Compound  Symmetry  Case  Theory  Remark  Result
LuNi₄Au  #216  -  MACE-MPA-0 (machine-learned potential)  without LO-TO splitting  highest phonon wavenumber at q = 0 (without LO–TO splitting) 273 cm^-1
alpha-quartz SiO₂  #154  +1% (0001) biaxial strain  r2SCAN  -  strain along the (0001) plane normal -0.211 %
VInF₃  #221  -1% (111) biaxial strain  PBEsol  -  atomic volume 14.1 A^3/atom
Li2Sr2BrCl5  P1  -  MACE-MPA-0 (machine-learned potential)  -  atomic volume 27.3 A^3/atom
Hf₂RuAl₃  #166  -  HSE06  -  computed VBM–CBM gap 0.00 eV
FrGe₂F₅  #139  -  PET-MAD-S 1.6 (machine-learned potential)  -  atomic volume 17.6 A^3/atom
Cs₂BiOF₅  #107  -  PBEsol  -  computed minimum direct band gap 1.852 eV
CsAuZrF6  C2  -  PET-MAD-S 1.6 (machine-learned potential)  -  atomic volume 21.9 A^3/atom
Zr₄RuPd  #123  -  r2SCAN  -  near-Fermi-level density of states (DOS, window half-width ≈ 0.2 eV) 0.765 states/eV per atom; free-carrier plasma energy averaged over all directions 4.074 eV; in-plane Drude plasma frequency 4.469 eV; unscreened plasma frequency along c 3.141 eV; product of resistivity and electron mean free path, averaged over directions 12.19 10⁻¹⁶ Ω m²; product of resistivity and electron mean free path in the ab plane 10.45 10⁻¹⁶ Ω m²
Lu₂S₃  #62  -  r²SCAN+D3(BJ)  -  ΔE_f -2.40 eV/atom
MoCu2Ni  P4/mmm  on the lattice of MoRu2Ni  HSE12s  -  magnetic moment per atom 1.00 μB per atom
La₂CoRh₂Ni  #12  -  HSE12s  doubtful: it relaxed to a cell whose proportions differ from the given one's by over 8%  near-Fermi-level density of states (DOS, window half-width ≈ 0.4 eV) 0.388 states/eV per atom
CsRbH₄N₂  #6  -  B3PW91  -  computed minimum direct band gap 3.725 eV
LaFeCoP₂  #119  -  MACE-MPA-0 (machine-learned potential)  -  Voigt–Reuss–Hill shear modulus 50.33 GPa; Young's modulus E in the Hill approximation 133.4 GPa; C11 253.3 GPa; C12 85.27 GPa; C13 107.3 GPa; C33 121.2 GPa
Fe₃Cu₃Sb₂As  #174  -  MS0  not the ground state  magnetic moment per atom 0.96 μB per atom
Ag₂HgSiTe₄  #31  -  HSE06  -  computed minimum direct band gap 0.771 eV